{"formula": "Sr2PdPtGa4 intermetallic", "sg": "Amm2, orthorhombic", "xc": "DFT-r2SCAN", "electrons per atom (filled shells, Pd 4d)": 9.3, "band centre from the Fermi level (filled shells, Pd 4d) [eV]": -3.59, "electrons per atom (filled shells, Pt 5d)": 9.0, "band centre from the Fermi level (filled shells, Pt 5d) [eV]": -3.68, "electrons per atom (filled shells, Ga 4s)": 1.3, "band centre from the Fermi level (filled shells, Ga 4s) [eV]": -6.25}
{"formula": "Sr3Fe2PdO9 (strontium iron palladium oxide)", "sg": "P-3m1, trigonal", "xc": "r²SCAN+U", "permittivity at 633 nm (ε1)": 5.5, "permittivity at 633 nm (ε2)": 5.7}
{"formula": "La2Cu3Ga4Ge (lanthanum copper gallium germanide)", "sg": "P-4m2, tetragonal", "xc": "DFT-r2SCAN", "field gradient Vzz (La) [×10²¹ V/m²]": -6.53, "field gradient's asymmetry (La)": 0.86, "quadrupole coupling size (La) [MHz]": 32.5, "highest NQR line (La) [MHz]": 6.41, "field gradient Vzz (Ge) [×10²¹ V/m²]": -8.03, "field gradient's asymmetry (Ge)": 0.00}
{"formula": "SrCu2Ga2Al intermetallic", "sg": "Cmcm, orthorhombic", "xc": "DFT-r2SCAN", "resistivity times mean free path along worst axis [×10⁻¹⁶ Ω m²]": 45.2}
{"formula": "SrBeUN3 (strontium beryllium uranium nitride)", "sg": "P21/m, monoclinic", "xc": "DFT-r2SCAN", "largest spin moment within a sphere [μB]": 0.90}
{"formula": "MgNi4P2 (magnesium nickel phosphide)", "sg": "P42/mnm, tetragonal", "xc": "DFT-r2SCAN", "field gradient Vzz (Mg) [×10²¹ V/m²]": -1.22, "field gradient's asymmetry (Mg)": 0.88, "quadrupole coupling size (Mg) [MHz]": 5.87, "highest NQR line (Mg) [MHz]": 1.59, "field gradient Vzz (Ni) [×10²¹ V/m²]": -2.23, "field gradient's asymmetry (Ni)": 0.09}
{"formula": "La3MgAg4 intermetallic", "sg": "P4/mmm, tetragonal", "xc": "DFT-r2SCAN", "reflectance (450 nm) [%]": 52, "reflectance (550 nm) [%]": 54, "reflectance (633 nm) [%]": 58, "reflectance (650 nm) [%]": 59}
{"formula": "MgCd3O4 (magnesium cadmium oxide)", "sg": "Pmmm, orthorhombic", "xc": "DFT-r2SCAN", "electron mass (along c) [m_e]": 0.19, "electron mass (along b) [m_e]": 0.20, "electron mass (along a) [m_e]": 0.21}
{"formula": "TaMoC (tantalum molybdenum carbide)", "sg": "P3m1, trigonal", "xc": "DFT-r2SCAN", "wavelength (dip in reflectance) [nm]": 480, "reflectance (dip in reflectance) [%]": 47}
{"formula": "Co3NiAl4 intermetallic", "sg": "P4/mmm, tetragonal", "xc": "DFT-r2SCAN", "plasma frequency [eV]": 4.09, "rms Fermi velocity [×10⁵ m/s]": 5.07, "resistivity times mean free path [×10⁻¹⁶ Ω m²]": 16.2, "lowest plasma frequency [eV]": 3.96, "highest plasma frequency [eV]": 4.15, "resistivity times mean free path along best axis [×10⁻¹⁶ Ω m²]": 15.6}
{"formula": "Cu3In3Ta2S8 (copper indium tantalum sulfide)", "sg": "C2, monoclinic", "xc": "DFT-HSE06", "computed least direct gap [eV]": 2.81, "computed band gap with spin-orbit coupling [eV]": 2.66, "computed least direct gap with spin-orbit coupling [eV]": 2.78}
{"formula": "NaCa4(BO3)3", "sg": "Ama2, orthorhombic", "xc": "DFT-r2SCAN", "elastic constant (C44) [GPa]": 45.6, "elastic constant (C55) [GPa]": 27.9, "elastic constant (C66) [GPa]": 45.2}
{"formula": "ThMgAsN", "sg": "R-3m, rhombohedral", "xc": "DFT-r2SCAN", "electron mass (in the ab plane) [m_e]": 0.62, "electron mass (along c) [m_e]": 0.38}
{"formula": "SrAg2ZnSn intermetallic", "sg": "Imm2, orthorhombic", "xc": "DFT-r2SCAN", "elastic constant (C44) [GPa]": 19.5, "elastic constant (C55) [GPa]": 24.3, "elastic constant (C66) [GPa]": 12.2}
{"formula": "La4FeAg intermetallic", "sg": "C2/c, monoclinic", "xc": "DFT-r2SCAN", "plasma frequency [eV]": 1.80, "rms Fermi velocity [×10⁵ m/s]": 2.07, "resistivity times mean free path [×10⁻¹⁶ Ω m²]": 34.5, "lowest plasma frequency [eV]": 1.68, "highest plasma frequency [eV]": 1.96, "resistivity times mean free path along best axis [×10⁻¹⁶ Ω m²]": 30.4}
{"formula": "FeMoCl6 (iron molybdenum chloride)", "sg": "P-31c, trigonal", "xc": "r²SCAN+U+rVV10", "mean Bader basin volume (Fe) [Å³]": 9.2, "mean Bader basin volume (Mo) [Å³]": 13.8, "mean Bader basin volume (Cl) [Å³]": 27.8}